Simulation summary

clean Cu(111), reaction C2H5O* → C2H5* + O* at a full inhibitor layer of ethanol (bound by EtOH → C2H5O* + ½ H2; 4.7 per nm²), simulation cell cross-section 1.48 nm²
functional: r2SCAN+rVV10
qB(reacting Cu, TS) from Bader charge analysis: 0.31 e
qB(reacting C, TS) from Bader charge analysis: -0.01 e
qB(reacting O, TS) from Bader charge analysis: -0.95 e